First-principles data

Calculations on a freestanding sheet of tungsten molybdenum oxide WMoO6 with PBE (remark: doubtful) yield a CBM depth below vacuum of 7.90 eV. Calculations on the tungsten titanium rhenium sulfide WTi2ReS8 [Pmm2, no. 25] with rev-vdW-DF2 yield a calculated band gap of 0.00 eV. With PBE0@PBE, we obtain for Ge2HfO8Zr [I-4, no. 82] (at 5 GPa) a calculated minimum direct band gap of 6.823 eV. Calculations on Hf2O8SiZr [Pm, no. 6] with rSCAN (remark: doubtful: it includes the strain energy of another functional's geometry) yield an E_form of -3.51 eV per atom.